Calculated properties

| Crystal | Theory | Stretched Al-F bond length in the TS geometry (bond breaking) [Å] | Magnitude of the TS imaginary frequency with the slab atoms held fixed [cm^-1] | net atomic Bader charges summed over the adsorbate in the transition state [e] | ΔZPE‡ (forward) [eV] |
|---|---|---|---|---|---|
| reaction Al(CH<sub>3</sub>)F<sub>2</sub>* → Al(CH<sub>3</sub>)F* + F* on Al-terminated D023-ZrAl<sub>3</sub>(110) | rev-vdW-DF2 | 3.25 | 79 | -1.42 | -0.03 |